First-principles data

When AgNi in Pm-3m, cubic is calculated with rev-vdW-DF2, the Fermi velocity averaged over the Fermi surface is 2.376 10⁵ m/s and the largest local magnetic moment (spin contribution) is 0.237 Bohr magnetons.
We ran DFT (PBEsol) on LiZnAlF6 in P312 and found that its density is 3.913 g/cm3, its ⟨d<sub>NN</sub>⟩ is 1.862 Å, its length of lattice vector a is 4.869 Å, its unit cell dimension c is 4.409 Å and its mean distance between the zinc site and the 6 closest atoms is 2.058 Å.
We ran r2SCAN meta-GGA on In<sub>2</sub>SeS in P-6m2, hexagonal (remark: doubtful: it includes the strain energy of another functional's geometry) and found that its E<sub>f</sub> is -0.69 eV per atom.
We ran PET-OMat-S (machine-learned potential) on Nb<sub>2</sub>NiSe<sub>6</sub> in P4<sub>2</sub>/mnm, tetragonal and found that its lowest optical phonon frequency at Γ (imaginary shown as negative) is -30.68 1/cm.
When 1T-chromium diselenide (+0.75% biaxial strain in the (0001) plane) is calculated with rev-vdW-DF2, the lattice strain Δd/d<sub>0</sub> of the (0001) planes is -0.635 %.
We ran DFT-LDA on InCu<sub>2</sub>ScO<sub>4</sub> in C2/m, monoclinic (remark: doubtful) and found that its hole effective mass (harmonic mean over directions) is 3.079 m_e.
We ran DFT (PBE) on α-titanium and found that its lowest optical phonon frequency at Γ (imaginary shown as negative) is 132.4 1/cm.
We ran r2SCAN meta-GGA on Ti3Nb2Cu5 in P3m1 and found that its theoretical band-gap energy is 0.00 eV.
When Sn<sub>2</sub>OF<sub>2</sub> in C2/m, monoclinic (-2.25% uniaxial strain along [001]) is calculated with rev-vdW-DF2 (remark: doubtful), the hole effective mass (harmonic mean over directions) is 0.996 m_e.
When InScYN<sub>3</sub> in P3m1, trigonal (-2.4% biaxial strain in the (11-20) plane, other dimensions held) is calculated with revPBE, the theoretical band-gap energy is 1.15 eV.
We ran HSE06@PBE on an atomically thin sheet of MoSTe and found that its theoretical direct gap E<sub>g</sub>,dir is 1.859 eV.
When HfPt3Si4 in Pm (+1.6% uniaxial strain along [100]) is calculated with DFT (PBE), the volume per atom is 16.4 Å3/atom.